amorphous InGaZnO₄, O atom (bonded to 2 Ga and 1 Zn; 2.91 Å from the defect) at an O vacancy holding two H (charge +2; as one H on metal and a hydroxyl; the missing O was bonded to 3 In and 1 Ga; nearest metals In at 2.1 Å, In at 2.2 Å, Ga at 2.3 Å, In at 2.4 Å and Ga at 3.4 Å) by r²SCAN (remark: not checked against measurements; a learned potential made the glass; without the cell's charged background, about 0.2 eV higher per unit of positive charge; with the core hole its sign may differ) -> initial-state O 1s core-level shift (CLS) from the mean O binding energy in the defect-free film 0.10 eV, initial-state ΔBE(O 1s) vs. the same atom without the defect -0.41 eV
amorphous SiO2 with 4.1 OH per nm², reaction O-H* + RuO4 → O-RuO3(OH)* at a full inhibitor layer of butyl(dimethylamino)dimethylsilane (bound by SiMe2(nBu)(NMe2) + H* → SiC6H15* + C2H7N; 2.1 per nm²), 1.45 nm² cell, gas at 10 Pa by transition-state theory on HSE06-D3(BJ)//r2SCAN+rVV10 (remark: not checked against measurements; one patch of a glass that a learned potential made; the slab has a lower form; with estimated vibrations) -> log10 of the rate constant from the adsorbed state in s⁻¹ at 250 °C -4.3
SiF(CH₃)₃(ads) → Si(CH₃)₃(ads) + F(ads) on the Ru(0001) surface by rev-vdW-DF2 (remark: not checked against measurements) -> ΔE_rxn (species adsorbed separately) 0.26 eV
Si (Fd-3m), perfect 60° dislocation, Burgers vector 1/2⟨110⟩, line along ⟨110⟩, glide plane (111), core structure: glide set, with a 5/7 ring and its core atoms paired along the line, dipole array with cores 18 Å apart by r²SCAN (remark: not checked against measurements) -> dislocation line energy (core + elastic) 1.094 eV/Å, prelogarithmic energy factor 0.602 eV/Å, excess volume per unit length, ΔV/L 1.2 Å³/Å